{"compound": "an isolated pair of neutral Be and Zn atoms", "system": "lowest electronic state found, positive if the Zn end is positive", "method": "scalar-relativistic r2SCAN", "dipole moment with the atoms 2.4 Å apart [D]": 0.41}
{"compound": "β-Si3N4", "space_group": "P63/m", "system": "interstitial C, charge 0, spin 1, about Cs symmetry, nucleus: Si with 4 N at 1.73 to 1.74 Å, 5.25 Å from the atom with the most spin", "method": "PBEsol on HSE06 geometries", "Voronoi atomic spin population ρ [electrons]": 0.003}
{"compound": "gaseous BMe(NH3)", "system": "name: ammine(methyl)boron", "method": "ωB97M-V//ωB97X-D3(BJ)", "change in cation energy upon geometry optimization from the neutral structure [eV]": -0.51}
{"compound": "clean Mo(110)", "system": "reaction F* + H* → HF (ligand's removal by adsorbed hydrogen; following HF → F* + H*), slab model with a 1.12 nm² lateral cell", "method": "r2SCAN+rVV10", "TS distance between the H and F atoms that become bonded [angstrom]": 1.16, "length of the shortest of 3 scissile H–Mo bonds in the TS geometry [angstrom]": 2.35, "length of the longest of 3 scissile H–Mo bonds in the TS geometry [angstrom]": 4.05, "length of the shortest of 3 scissile F–Mo bonds in the TS geometry [angstrom]": 2.20, "length of the longest of 3 scissile F–Mo bonds in the TS geometry [angstrom]": 3.71, "lower bound on the TS imaginary frequency [1/cm]": 1004}
{"compound": "solid W(C5H4tBu)2O", "system": "molecular crystal, space group C2/c, 2 formula units per primitive cell, hypothetical packing copied from the Mo analogue", "method": "r2SCAN-D4//rev-vdW-DF2", "remark": "the same calculation in rev-vdW-DF2 missed its lab check on differences between like compounds", "static sublimation energy without vibrational contributions [kJ mol⁻¹]": 112.8, "enthalpy of sublimation at 298 K, estimated as the static sublimation energy minus 2RT [kJ mol⁻¹]": 107.8, "D4 dispersion contribution to the static sublimation energy [kJ mol⁻¹]": 70.8}
{"compound": "fluorinated m-ZrO₂(-111), F areal density 18.0 × 10¹⁴ cm⁻²", "system": "reaction Zr(OCH3)3* + F* → Zr vacancy + ZrF(OCH3)3(g) at a top Zr atom (originally bonded to already come out onto the surface, 6.4 Å from its site, and has 6 F), rebuilt surface structure, A_cell = 1.33 nm²", "method": "RPBE//r2SCAN+rVV10", "remark": "not checked against measurements; includes a rearrangement of the surface; the surface has many rebuilt forms, and lower ones may exist; the surface is metastable, as it has a lower form", "energy to desorb the etch product [eV]": -1.18}
{"compound": "the gas-phase reaction InH3(SMe2) → InH3 + Me2S", "method": "a collision-limit estimate on r2SCAN-D4//PBE0-D3(BJ)", "remark": "not checked against measurements", "log10 of an upper bound on the high-pressure rate constant in s⁻¹ at 200 °C": 8.8, "log10 of an upper bound on the high-pressure rate constant in s⁻¹ at 300 °C": 10.1, "log10 of an upper bound on the high-pressure rate constant in s⁻¹ at 400 °C": 11.0}
{"compound": "gas-phase reaction Li(nacnac) → Li + nacnac", "system": "nacnac: N,N'-dimethyl-2,4-pentanediiminato", "method": "ωB97M(2)//PBE0-D3(BJ)", "remark": "not checked against measurements", "reaction enthalpy for bond cleavage at 298 K [kJ mol⁻¹]": 394.4}
{"compound": "a shorted capacitor of wurtzite AlN (0001) between IrO2-ended SrIrO3(001) electrodes", "system": "8 cation planes thick, cubic perovskite SrIrO3 strained to fit the film, single domain, planes counted from the interface that the polarization points away from", "method": "r2SCAN+rVV10", "remark": "not checked against measurements; an electrode reconstructed; an interface reacted", "electronic density of states D(E_F) in cation layer 7 [per eV per cation]": 0.00049, "electronic density of states D(E_F) in cation layer 8 [per eV per cation]": 0.0027}
{"compound": "the gas-phase reaction RuO → Ru + O", "method": "a collision-limit estimate on PBE0-D3(BJ)", "remark": "not checked against measurements; spin-orbit coupling is treated only roughly", "log10 of an upper bound on the high-pressure rate constant in s⁻¹ at 200 °C": -33.8, "log10 of an upper bound on the high-pressure rate constant in s⁻¹ at 300 °C": -25.2, "log10 of an upper bound on the high-pressure rate constant in s⁻¹ at 400 °C": -19.1}
{"compound": "Cu2O(100) with 5.6 bridging OH per nm² (a model of copper's native oxide)", "system": "reaction O-H* + HfI4 → O-HfI3* + HI, 1.43 nm² cell", "method": "HSE06-D3(BJ)//r2SCAN+rVV10", "remark": "r2SCAN+rVV10 missed its lab check on barriers; includes a rearrangement of the surface", "reaction barrier from the adsorbed state [eV]": 1.32}
{"compound": "substitutional Si_Hf defect at the (010) 180° domain wall of Pca2_1 HfO₂", "system": "Pbca-type wall (tetragonal X_2⁻ mode changes sign, polar layers in register), net charge 0, defect at fractional position (0, 0, 0) of the nonpolar parent, wall area 106 Å² per defect", "method": "r2SCAN on r2SCAN+rVV10 geometries", "remark": "not checked against measurements", "defect–domain-wall binding energy (positive = attractive) [eV]": 0.007, "absolute energy difference between the two domains [eV]": 0.001}
{"compound": "gas-phase dissociative electron attachment e⁻ + TiCl2(NMe2) → TiCl2 + NMe2⁻", "method": "r2SCAN-D4//ωB97X-D3(BJ)", "remark": "not checked against measurements", "thermodynamic threshold (T = 0 K) [eV]": 3.10}
{"compound": "clean GaP(110) with adsorbed NH₃", "system": "undissociated, 0.80 molecules/nm²", "method": "HSE06-D3//r2SCAN+rVV10", "remark": "the same calculation in r2SCAN+rVV10 missed its lab check", "adsorbate binding energy E_b (more negative = stronger binding) [eV]": -1.48}
{"compound": "amorphous InGaZnO4 of low density (5.24 g/cm³)", "system": "Ga atom (bonded to 4 O; 3.94 Å from the defect) at interstitial H (charge -1; as H on metal; nearest metals Ga at 1.5 Å, Ga at 2.8 Å, Zn at 3.0 Å, Ga at 3.1 Å and Zn at 3.7 Å)", "method": "LAK on r2SCAN geometries", "remark": "such values missed their lab check; a learned potential made the glass; usually not the lowest form at this charge", "⁷¹Ga C_Q [MHz]": 14.5}
{"compound": "CuAl₂", "space_group": "I4/mcm, no. 140", "system": "vacancy-assisted Mo migration, substitutional on the Al site, paired with V_Al", "method": "r²SCAN", "remark": "not checked against measurements", "vacancy–solute binding energy, positive for attraction [eV]": 0.50}